Formula, Space group, Functional, Calculated VBM–CBM gap [eV]
CaY2SnO6, R-3, HSE06, 5.69